When trigonal Mg3Cd3Se2Te4 [#156] is calculated with PBEsol, the effective mass of electrons is 0.12 mₑ.
We ran PBEsol on trigonal Sr2H2O2ClBr [#156] and found that its effective mass of electrons is 0.37 mₑ.
We ran r2SCAN on trigonal CaInSnH [#156] and found that its effective mass of electrons is 0.20 mₑ.
When trigonal NaLi2YAs2 [#164] is calculated with HSE06, the effective mass of electrons is 0.44 mₑ.
We ran r2SCAN on Mg2Hg2S3Se [R3m] and found that its effective mass of electrons is 0.12 mₑ.
When rhombohedral LiGeP [#160] is calculated with PBEsol (remark: doubtful: the gap is so narrow that the bands may be inverted), the effective mass of electrons is 0.29 mₑ.
We ran r2SCAN+D3(BJ) on rhombohedral HgGa4P4Se [#160] and found that its effective mass of electrons is 0.12 mₑ.
When rhombohedral HgAl4Sb4S [#160] is calculated with r2SCAN, the effective mass of electrons is 0.13 mₑ.
When monoclinic HfTiN2Br2 [#10] is calculated with HSE06+D3(BJ), the effective mass of electrons is 1.10 mₑ.
We ran TASK on tetragonal Ba4AsBiO [#107] and found that its effective mass of electrons is 0.31 mₑ.
We ran PBEsol on tetragonal zinc silicate [#121] and found that its effective mass of electrons is 0.35 mₑ.
We ran PBEsol on trigonal InGa4AlP6 [#156] (remark: doubtful) and found that its effective mass of electrons is 0.20 mₑ.